Calculated properties

gaseous NbCl4(OiPr), name: tetrachloro(isopropoxo)niobium
functional: binary-encounter-Bethe (BEB) theory on Hartree-Fock orbitals with an ωB97M-V threshold
remark: not checked against measurements
total cross section for ionization by electron impact at 100 eV: 23.6 Å²
total cross section for ionization by electron impact at 200 eV: 18.9 Å²
total cross section for ionization by electron impact at 500 eV: 11.1 Å²
total cross section for ionization by electron impact at 1000 eV: 6.73 Å²